When Zn₄ScAlO₇ in P6₃/mmc is calculated with LDA, the me* is 0.29 m_0. When rhombohedral S in R-3 is calculated with r2SCAN+D3(BJ), the me* is 0.97 m_0. When ordered Cd₀.₇₅Hg₀.₂₅S₀.₂₅Se₀.₇₅ in Pm is calculated with LMBJ, the me* is 0.16 m_0. When FeTeCl₇ in P1 (at p = 8 GPa) is calculated with rev-vdW-DF2 (remark: doubtful), the me* is 3.19 m_0.